Calculated properties

Calculations on a thin film exposing the (110) face of Pt₃Pd₂ (film thickness ~8 Å, {100}-oriented with respect to the parent cubic axes, Cu in place of the outermost Pd) with r²SCAN yield an electronic DOS in a window of about ±0.2 eV centered on the Fermi energy of 1.452 states/eV per atom. With OFR2, we obtain for rhombohedral Y₈GaTe₄S₃ [#166] an electronic DOS in a window of about ±0.4 eV centered on the Fermi energy of 0.385 states/eV per atom. With MACE-MPA-0 (machine-learned potential), we obtain for rhombohedral Co₃Cu₂Al₂ [#160] an atomic volume of 12.5 Å^3/atom. With PBEsol, we obtain for the point defect In_Ag (next to 2 Ag and 11 Co) in monoclinic Co₅NiAg₂ [#8] (substitution level 1/6) a substitutional energy of -0.61 eV. With HSE06, we obtain for the (10-10) surface of hexagonal Sc₃RhAl₃Si₂ [#189] (17.1 Å thick) (remark: doubtful: it includes the strain energy of another functional's geometry) a surface energy of 1.56 J/m^2. With r²SCAN, we obtain for Pd6Ge2As [P-62m] a cell parameter a of 6.763 Å, a unit-cell parameter c of 3.447 Å, a density ρ of 10.44 g/cc, an avg. NN distance r_NN of 2.535 Å and a minimum interatomic distance of 2.477 Å. With HSE06, we obtain for a thin film exposing the (100) face of CaZn₂Al₂ (t ≈ 8 Å, outermost Al atoms replaced with Si) (remark: doubtful) an electron work function of 3.95 eV. Calculations on Ti2Pd5 [P-1] with PBEsol yield an electronic DOS in a window of about ±0.4 eV centered on the Fermi energy of 0.722 states/eV per atom. With HSE06, we obtain for trigonal Fe₂Co₂PtNi [#156] an electronic DOS in a window of about ±0.4 eV centered on the Fermi energy of 0.384 states/eV per atom, a spin polarization near the Fermi level of -40.28 % and a maximum site-projected spin moment of 3.382 μB. With HISS, we obtain for the (10-11) surface of rhombohedral SrPtO₃ [#148] (9.2 Å thick) (remark: doubtful: it includes the strain energy of another functional's geometry) a surface energy of 1.53 J/m^2. With HSE06, we obtain for the (100) surface of orthorhombic Ga₂AlN₂P [#44] (8.5 Å thick) a calculated E_gap of 2.62 eV. With PBEsol, we obtain for the (001) surface of monoclinic RhCo [#12] (12.9 Å thick) a surface energy of 2.73 J/m^2.